Computed values

When K4HfTe3Cl2 (space group Cmcm) is calculated with r²SCAN+rVV10, the cell volume per atom is 33.2 A^3/atom. We ran r²SCAN on beta-vanadyl phosphate and found that its low-frequency dielectric constant is 12.9.